First-principles data

Calculations on an O atom (bonded to 1 In and 2 Ga; to 1 In and 1 Ga without the defect; 3.83 Å from the defect) at interstitial H (charge -1; as a hydroxyl; nearest metals Ga at 2.6 Å, In at 2.7 Å, Ga at 2.8 Å, Ga at 2.9 Å and Ga at 3.2 Å) in a-InGaO (In:Ga = 1:5) with HSE06 on r2SCAN geometries (remark: such values missed their lab check; a learned potential made the glass; metals trap two of the electrons, and in HSE06 such forms are almost never as stable as charge +1; includes a lasting rearrangement of the glass) yield a ¹⁷O quadrupole coupling constant (C_Q) of 6.10 MHz.
Calculations on an O atom (bonded to 2 Ga and 1 Zn; 2.10 Å from the defect) at interstitial H (charge +1; as a hydroxyl; nearest metals Zn at 2.4 Å, Ga at 2.4 Å, Zn at 2.4 Å, Ga at 2.6 Å and Zn at 3.0 Å) in a-GaZnO (Ga:Zn = 1:1) with HSE06 on r2SCAN geometries (remark: such values missed their lab check; a learned potential made the glass) yield a ¹⁷O quadrupole coupling constant (C_Q) of 4.46 MHz.
Calculations on an O atom (bonded to 1 In, 2 Ga and 1 Zn at 1.94 to 2.30 Å) in a-InGaZnO (In:Ga:Zn = 2:3:1) (pristine structure from quench run 6) with r²SCAN (remark: such values missed their lab check; a learned potential made the glass) yield a ¹⁷O quadrupole coupling constant (C_Q) of 2.59 MHz and an EFG asymmetry parameter η of 0.14.
Calculations on an O atom (bonded to 2 In, 1 Ga and 1 Zn; 2.77 Å from the defect) at an O vacancy holding one H (charge -1; as H on metal; the missing O was bonded to 1 In, 1 Ga and 1 Zn; nearest metals Ga at 1.5 Å, In at 1.8 Å, Zn at 2.1 Å, In at 3.6 Å and In at 3.6 Å) in a-InGaZnO (In:Ga:Zn = 2:1:1) with HSE06 on r2SCAN geometries (remark: such values missed their lab check; a learned potential made the glass; it may ionize in a larger cell; metals trap two of the electrons, and in HSE06 such forms are almost never as stable as charge +1) yield a ¹⁷O quadrupole coupling constant (C_Q) of 3.09 MHz.
With r²SCAN, we obtain for an O atom (bonded to 1 In and 2 Zn at 1.91 to 2.02 Å) in a-InGaZnO (In:Ga:Zn = 2:1:3) (pristine structure from quench run 5) (remark: such values missed their lab check; a learned potential made the glass) a ¹⁷O quadrupole coupling constant (C_Q) of 4.79 MHz and an EFG asymmetry parameter η of 0.40.
Calculations on an O atom (bonded to 3 Ga at 1.79 to 2.02 Å) in a-GaZnO (Ga:Zn = 2:1) (pristine structure from quench run 6) with HSE06 on r2SCAN geometries (remark: such values missed their lab check; a learned potential made the glass) yield a ¹⁷O quadrupole coupling constant (C_Q) of 5.37 MHz.
With r²SCAN, we obtain for an O atom (bonded to 1 In, 1 Ga and 1 Zn; 3.98 Å from the defect) at interstitial H (charge -1; as H on metal; nearest metals Zn at 1.6 Å, Ga at 1.9 Å, Ga at 2.7 Å, Zn at 2.7 Å and Zn at 3.6 Å) in a-InGaZnO (In:Ga:Zn = 1:3:2) (remark: such values missed their lab check; a learned potential made the glass; usually not the lowest form at this charge) a ¹⁷O quadrupole coupling constant (C_Q) of 4.97 MHz and an EFG asymmetry parameter η of 0.62.
With HSE06 on r2SCAN geometries, we obtain for an O atom (bonded to 1 In and 2 Ga; 3.97 Å from the defect) at an O vacancy (charge 0; the missing O was bonded to 1 In and 2 Ga; nearest metals In at 1.4 Å, Ga at 1.8 Å, Ga at 2.3 Å, In at 3.5 Å and In at 3.5 Å) in a-InGaZnO (In:Ga:Zn = 3:1:1) (remark: such values missed their lab check; a learned potential made the glass; it may ionize in a larger cell) a ¹⁷O quadrupole coupling constant (C_Q) of 4.24 MHz.